Q: What does HSE06 give for Os incorporated on the Ge sublattice (Os<sub>Ge</sub>) in rutile germania (charge +1, spin 3/2, about D2h symmetry, nucleus: Os with 6 O at 1.93 to 1.94 Å, part of the defect and with the most spin) (remark: transition-metal guests' couplings missed their lab check; the ground state is unsure; much of the isotropic part may be the PAW potential's error; the PAW potential made test molecules' isotropic parts too large; the orbital term is left out, and may be large; the isotropic part lacks core polarization; in a test radical the isotropic part was over 25% off the all-electron value)?
A: The ¹⁸⁹Os HFC constant a<sub>iso</sub> is -291 MHz.